| Formula | Space group | Functional | Static relative permittivity | expt. |
|---|---|---|---|---|
| CdGa2S4 | P-42m | r2SCAN meta-GGA | 8.8 | CdGa2S4 (I-4): static permittivity 12.3 (in the basal plane, 300 K) |
| ScBiSbInO<sub>6</sub> | R3, rhombohedral | r2SCAN meta-GGA | 13.4 | - |